Simulation summary

| crystal | system | method | remark | net Cu GPC at 400 °C [atoms/nm²] |
|---|---|---|---|---|
| thermal ALD of Cu on Cu(111) from Cu(acac)2, then H2O2 | doses: 10 Pa for 2 s then 100 Pa for 10 s, with 5 s purges, acac: acetylacetonate | a mean-field microkinetic model on optB88-vdW//rev-vdW-DF2 (worse than guessing on published processes) | this model missed its lab check; the precursor already loosens a ligand as it lands; the model has no sink for the precursor's carbon, so any that stays limits growth; saturation is unsure, as dense layers rebuild the surface; unlimited, CVD-like growth from an endless supply of gas, with solid C favoured | 100 |